Calculations on the complex formed by substitutional Si on the Hf site and substitutional W on the Hf site (Si_Hf–W_Hf) in m-HfO2 (charge 0, spin 1, about C1 symmetry, nucleus: W with 7 O at 2.03 to 2.36 Å, part of the defect and with the most spin) with r²SCAN on HSE06 geometries yield a net spin on the atom (in its Voronoi cell) of 1.487 electrons. Calculations on the complex formed by substitutional F on the O site and H at an interstitial site (F_O–H_i) in B1 MgO (charge +1, spin 1/2, about C3v symmetry, nucleus: F with 1 H at 1.98 Å and 3 Mg at 2.05 Å, part of the defect, 1.98 Å from the atom with the most spin) with PBEsol on HSE06 geometries (remark: this charge is never the stable one) yield a net spin on the atom (in its Voronoi cell) of 0.054 electrons. With r²SCAN on HSE06 geometries, we obtain for substitutional Ag on the Al site (Ag_Al) in wurtzite AlN (charge -1, spin 1/2, about C3v symmetry, nucleus: Ag with 4 N at 2.14 to 2.18 Å, part of the defect, 2.14 Å from the atom with the most spin) a net spin on the atom (in its Voronoi cell) of 0.301 electrons. With r²SCAN on HSE06 geometries, we obtain for the complex formed by substitutional vanadium on the Si site and a vacant C site in 4H-CSi (4H polytype, charge -2, spin 1/2, on the hexagonal site of C and the quasi-cubic site of Si, about Cs symmetry, nucleus: Si with 3 C at 1.91 to 1.92 Å and 1 V at 2.49 Å, 2.49 Å from the atom with the most spin) a net spin on the atom (in its Voronoi cell) of -0.051 electrons. With r²SCAN on HSE06 geometries, we obtain for Y on Si's site in zinc-blende SiGe in F-43m (an ordered alloy, charge 0, spin 1/2, about Cs symmetry, nucleus: Ge with 4 Si at 2.39 to 2.42 Å, 3.19 Å from the atom with the most spin, mean of 2 alike) (remark: sensitive to the k-mesh) a net spin on the atom (in its Voronoi cell) of 0.017 electrons. With PBEsol on HSE06 geometries, we obtain for the complex formed by substitutional Ge on the Si site and antisite Si on the N sublattice (Ge_Si–Si_N) in beta-N4Si3 in P6_3/m, No. 176 (charge +2, spin 1/2, on the N site with 3 Si at a mean 1.74 Å, about Cs symmetry, nucleus: Si with 3 N at 1.72 to 1.75 Å, 2.5 Å from the atom with the most spin, mean of 2 alike) a net spin on the atom (in its Voronoi cell) of 0.158 electrons. Calculations on interstitial Cl in diamond cubic Si in Fd-3m (charge 0, spin 1/2, about C2 symmetry, nucleus: Si with 4 Si at 2.30 to 2.38 Å, 2.37 Å from the atom with the most spin, mean of 2 alike) with PBEsol on HSE06 geometries (remark: the cell is far too small for this state; sensitive to the k-mesh) yield a net spin on the atom (in its Voronoi cell) of 0.017 electrons. Calculations on the complex formed by substitutional La on the Hf site and substitutional P on the Si site (La_Hf–P_Si) in hafnon (HfO4Si) (charge -1, spin 1/2, about C1 symmetry, nucleus: La with 8 O at 2.31 to 2.49 Å, part of the defect, 3.84 Å from the atom with the most spin) with r²SCAN on HSE06 geometries (remark: this charge is never the stable one) yield a net spin on the atom (in its Voronoi cell) of 0.001 electrons. Calculations on the complex formed by substitutional N on the O site and substitutional Si on the Hf site (N_O–Si_Hf) in ordered Hf0.5Zr0.5O2 in Pc, No. 7 (polar orthorhombic phase, Hf and Zr in alternate (001) planes, charge +2, spin 1/2, on the O site with 2 Hf and 2 Zr at a mean 2.19 Å, about C1 symmetry, nucleus: Si with 3 O at 1.64 to 1.66 Å and 1 N at 1.81 Å, part of the defect, 1.81 Å from the atom with the most spin) with r²SCAN on HSE06 geometries yield a net spin on the atom (in its Voronoi cell) of -0.003 electrons. With r²SCAN on HSE06 geometries, we obtain for the complex formed by substitutional Nb on the Zr site and substitutional Sc on the Zr site (Nb_Zr–Sc_Zr) in monoclinic O2Zr (charge +1, spin 1/2, about C1 symmetry, nucleus: Zr with 7 O at 2.04 to 2.27 Å, 2.18 Å from the atom with the most spin) (remark: a lower, rearranged state exists) a net spin on the atom (in its Voronoi cell) of -0.014 electrons.